First-principles data

When H4 N4 Ti3 Zr1 (I4mm) is calculated with DFT-PBEsol, the formation enthalpy is -0.84 eV/atom.

We ran DFT-PBEsol on Cd3 Te8 Zn5 (P1) and found that its formation enthalpy is -0.26 eV/atom.

We ran BEEF-vdW on Ba2 Ca1 F18 Ti3 (Immm) (remark: doubtful: it includes the strain energy of another functional's geometry) and found that its formation enthalpy is -3.74 eV/atom.

We ran DFT-HSE06 on Al2 Ni2 Y1 (I4/mmm) (remark: doubtful: it includes the strain energy of another functional's geometry) and found that its formation enthalpy is -0.61 eV/atom.

We ran DFT-PBEsol on Ag3 Au5 Ti4 (Imm2) and found that its formation enthalpy is -0.22 eV/atom.

We ran DFT-HSE06 on Fe4 Ge5 Si3 (C2) and found that its formation enthalpy is 0.29 eV/atom.

We ran mBEEF on B6 Hf1 V2 (P6/mmm) (remark: doubtful: it includes the strain energy of another functional's geometry) and found that its formation enthalpy is -0.75 eV/atom.

When Ge1 Na1 Sb1 (P63mc) is calculated with WC (remark: doubtful: it includes the strain energy of another functional's geometry), the formation enthalpy is -0.18 eV/atom.

When AgNCS (P21/m) is calculated with MS0 (remark: doubtful: it includes the strain energy of another functional's geometry), the formation enthalpy is 0.32 eV/atom. In the lab, AgNCS (C2/c) shows a formation enthalpy of 21 kcal/mol.

We ran r²SCAN+rVV10 on a two-dimensional crystal of Se1 Te3 W2 (Pmc21) (1 layer) and found that its formation enthalpy is -0.12 eV/atom.

We ran DFT-r2SCAN on MgBeHg6S8 (F-43m) (remark: doubtful: two programs disagree under PBEsol) and found that its formation enthalpy is -0.47 eV/atom.

We ran PET-OMAD-S (machine-learned potential) on CuS2 (copper disulfide) (R-3m) and found that its formation enthalpy is -0.16 eV/atom.